| crystal | symmetry | system | functional | remark | spin-up minus spin-down electron count in the atom's Voronoi cell [electrons] |
|---|---|---|---|---|---|
| zinc-blende GaAs | F-43m, No. 216 | arsenic-site selenium complexed with arsenic-site oxygen, charge +1, spin 1/2, about Cs symmetry, nucleus: Se with 4 Ga at 2.54 to 2.58 Å, part of the defect, 2.58 Å from the atom with the most spin | PBEsol on HSE06 geometries | this charge is never the stable one | 0.049 |
| 4H-SiC | P63mc | Ga on Si's site next to Sc on Si's site, 4H polytype, charge -1, spin 1/2, on the hexagonal site of Si and the quasi-cubic site of Si, about Cs symmetry, nucleus: Si with 4 C at 1.87 to 1.89 Å, 4.51 Å from the atom with the most spin, mean of 2 alike | r2SCAN on HSE06 geometries | - | 0.008 |